## ZnGaSnP3 (Cm)
r²SCAN with spin-orbit coupling results
valley splitting at the valence band maximum (r2SCAN): 0.000 meV

## trigonal Ba11Sb3Te5F21 (P3m1, #156)
r²SCAN with spin-orbit coupling results
valley splitting at the valence band maximum (r2SCAN): 142 meV

## cubic Li-Nb-Rh-In compound LiNbRhIn (F-43m, #216)
r²SCAN with spin-orbit coupling results
valley splitting at the valence band maximum (r2SCAN): 30 meV

## Rb3SnSbH2 (R3m)
r²SCAN with spin-orbit coupling results
valley splitting at the valence band maximum (r2SCAN): 0.000 meV